When simple cubic Sb (started as Pm-3m) is calculated with LDA, the total-energy difference E − E_R-3m is 0.00 meV/atom.

We ran PW91 on Al2GaInO6 [R3] and found that its orientationally averaged effective hole mass (harmonic average) is 1.829 m_0.

When CrMnAs2 [P-3m1] is calculated with AM05, the density of states N(E) averaged over approximately EF ± 0.2 eV is 0.677 states/eV per atom, the ⟨vF⟩ is 3.399 10⁵ m/s, the DOS spin polarization near EF is 8.32 % and the maximum spin magnetic moment on a single atom is 2.780 μ_B.

We ran GGA-PBEsol on L10 NbIr and found that its density of states N(E) averaged over approximately EF ± 0.4 eV is 0.813 states/eV per atom.

We ran GGA-PBEsol on AgCo3 [Pmmm] and found that its density of states N(E) averaged over approximately EF ± 0.2 eV is 1.120 states/eV per atom, its ⟨vF⟩ is 2.696 10⁵ m/s, its DOS spin polarization near EF is -72.36 % and its maximum spin magnetic moment on a single atom is 1.680 μ_B.

We ran LDA on In6Ag4K [P-6m2] and found that its density of states N(E) averaged over approximately EF ± 0.4 eV is 0.330 states/eV per atom, its GH is 19.60 GPa, its E_Hill is 53.32 GPa, its elastic tensor component C11 is 85.78 GPa, its elastic tensor component C12 is 59.12 GPa and its elastic tensor component C13 is 46.11 GPa.

We ran PET-OMat-S (machine-learned potential) on Fe7VB4 [Cmm2] and found that its softest optical mode frequency at q = 0 (negative if unstable) is 68.59 1/cm.

When SnSi2Ge3 [Cm] (Imm2 order) is calculated with GGA-PBEsol, the cell volume per atom is 23.4 Å^3/atom.

We ran PW91 on a sheet of Co2AsI (on the lattice of Fe2AsI) (remark: doubtful) and found that its work function is 4.40 eV.

When SnCd3Pt3Sb [Pm] is calculated with GGA-PBE, the lattice parameter a is 6.681 Å, the unit-cell edge length b is 3.789 Å, the unit cell dimension c is 6.762 Å, the ρ is 11.30 g/cm3, the average nearest-neighbor distance ⟨dNN⟩ is 2.727 Å and the cell angle beta (conventional cell) is 92.84 °.

We ran PET-OMat-S (machine-learned potential) on MgY2NiLi [Cmmm] and found that its softest optical mode frequency at q = 0 (negative if unstable) is 58.26 1/cm.

When Hf2Si2PI [P4mm] is calculated with GGA-PBEsol, the lattice parameter a is 3.561 Å, the unit cell dimension c is 8.852 Å, the ρ is 8.448 g/cm3, the average nearest-neighbor distance ⟨dNN⟩ is 2.659 Å, the shortest bond length from P to its first coordination sphere is 2.648 Å and the distance from P to its farthest first-shell neighbor is 2.648 Å.

We ran GGA-PBEsol on TiGeSi2O8 [P3m1] (at 15 GPa) (remark: doubtful) and found that its orientationally averaged effective hole mass (harmonic average) is 1.755 m_0.

When Re2O4Cl5 [P1] is calculated with GGA-PBEsol (remark: doubtful), the me* is 3.83 m_0.

When Ag2TaNbO6 [P4/m] is calculated with revPBE, the orientationally averaged effective hole mass (harmonic average) is 0.829 m_0.

When AlCuTe2 [R3m] is calculated with GGA-PBEsol, the ΔEf is -0.23 eV/atom.